Calculated properties

Q: What does DD-PBE0 on HSE06 geometries give for substitutional Ca on the Al site in α-Al2O3 [R-3c] (charge +2, spin 3/2, about C3 symmetry, nucleus: Al with 6 O at 1.85 to 1.97 Å, 1.88 Å from the atom with the most spin, mean of 3 alike) (remark: the ground state is unsure)?
A: The quadrupole coupling constant CQ(²⁷Al) is -1.18 MHz and the Voronoi spin population of the atom is -0.004 electrons.

Q: What does r2SCAN on HSE06 geometries give for a Zn–vacancy defect pair (Zn_Al–V_Al) in wurtzite AlN (charge 0, spin 1, about Cs symmetry, nucleus: Al with 4 N at 1.87 to 1.88 Å, 5.11 Å from the atom with the most spin, mean of 2 alike) (remark: the ground state is unsure; may be spin-contaminated)?
A: The quadrupole coupling constant CQ(²⁷Al) is 2.77 MHz and the Voronoi spin population of the atom is -0.001 electrons.